MgFeCrO4 (Cmc21) | r2SCAN meta-GGA | max. atomic moment 3.82 μB | spontaneous magnetization 0.00 T | energy by which FM order is favored over the best competing order -140 meV per magnetic atom
Fe₅Sc₃O₁₂ (P1) | r2SCAN meta-GGA | computed smallest valence-to-conduction band separation at the same k-point 1.86 eV
ordered Zr₀.₅Ti₀.₅Zn (Fm3̄m) | r2SCAN meta-GGA | density 6.66 g/cm3 | crystal binding energy relative to isolated atoms 3.59 eV/atom | density of states at the Fermi level 0.20 per eV per atom
BeGa2S4 (I-4) | HSEsol | formation energy from the elements -0.93 eV/atom
K₂GdO₃ (P2/m) | r2SCAN meta-GGA | net spin moment 0.00 μB per atom
LiLaIrO₅ (P1̄) | r2SCAN meta-GGA | computed smallest valence-to-conduction band separation at the same k-point 0.47 eV
K4Ni3FeO8 (P2) | r2SCAN+U | formation energy from the elements -1.29 eV/atom
Fr₃Ra₂SbBr₄ (R3̄m) | r2SCAN+rVV10 | net spin moment 0.00 μB per atom